We ran rev-vdW-DF2//r²SCAN+rVV10 on the reaction SiH3Me → SiH2Me* + H* (opening one of the surface's Si-Si bonds; SiH3Me = methylsilane) on H-capped silicon (100)-(2×1) surface, one H on each atom of the dimers (in-plane cell area 1.18 nm²) (remark: r2SCAN+rVV10 missed its lab check on barriers) and found that its activation barrier from the adsorbed state is 2.15 eV and its energy of the transition state with respect to the separated reactants is 1.90 eV. When the reaction OH* + Si(OH)(OtBu)3 → C12H27O4Si* + H2O (Si(OH)(OtBu)3 = tris(tert-butoxy)(hydroxy)silane) on a-SiO2 (4.1 OH/nm²) (in-plane cell area 1.45 nm²) is calculated with rev-vdW-DF2//r²SCAN+rVV10 (remark: r2SCAN+rVV10 missed its lab check on barriers; one patch of a glass that a learned potential made; the slab has a lower form), the activation barrier from the adsorbed state is 1.49 eV and the energy of the transition state with respect to the separated reactants is 0.05 eV. When the reaction N-H* + BCl3 → N-BCl2* + HCl (first ligand exchange) on β-Si3N4(0001) with 6.0 NH2 and 6.0 NH per nm² (1.50 nm² cell) is calculated with r²SCAN+rVV10 (remark: this method missed its lab check on barriers; the saddle may be that of another motion), the activation energy from the adsorbed state is 0.91 eV, the E_TS − E(separated reactants) is -0.76 eV and the reverse activation energy from the adsorbed products is 0.18 eV.